Calculated properties

1. Co2NiCu in P2/m: LDA D(E) averaged from about 0.4 eV below to about 0.4 eV above E<sub>F</sub> 1.255 states/eV per atom, electron spin polarization in an energy window around E<sub>F</sub> -60.99 %, maximum local spin moment 1.568 μ_B
2. GaInSSe, 2D form, bilayer, 180° twist, Se on top of S: PBEsol+D3 (remark: doubtful) CBM depth below vacuum 4.52 eV
3. molybdenum tungsten oxide MoWO<sub>6</sub> in P4mm, no. 99, 1/1 SL: PBEsol mass density 5.597 g/cc, average nearest-neighbor distance 1.814 Å, lattice parameter a 5.298 Å, cell length c 3.972 Å, average distance between W and its 6 nearest neighbours 1.928 Å, average distance between Mo and its 6 nearest neighbours 1.922 Å
4. GaInSeTe, 2D form: rev-vdW-DF2 formation energy per atom -0.30 eV per atom
5. AlInAsSb in Pmm2, no. 25: PBEsol lattice parameter a 4.294 Å, unit cell dimension b 4.332 Å, cell length c 6.092 Å, mass density 4.961 g/cc, average nearest-neighbor distance 2.580 Å, average distance between Sb and its 4 nearest neighbours 2.705 Å
6. MgGeAsP in I2<sub>1</sub>2<sub>1</sub>2<sub>1</sub>, no. 24, 1/1 SL: HSE06@PBE calculated E<sub>g</sub> 1.96 eV
7. Au-Pd-In-Sn compound Au<sub>2</sub>Pd<sub>2</sub>In<sub>3</sub>Sn in Pmm2, no. 25: PET-OMAD-S (machine-learned potential) Hill shear modulus 22.58 GPa, polycrystalline Young's modulus (Hill) 62.82 GPa, maximum zone-centre vibrational frequency of the computational cell 178.9 cm^-1
8. nickel palladium germanide NiPdGe<sub>2</sub> in Pmn2<sub>1</sub>, no. 31, 2/2 SL: MACE-MPA-0 (machine-learned potential) mean atomic volume 15.2 Å^3/atom